Task: estimate the DFT (r2SCAN) result for a (010)-oriented orthorhombic Nb5P6Ta surface (Imm2) (t_film = 15.1 Å).
Answer: vacuum work function 4.7 eV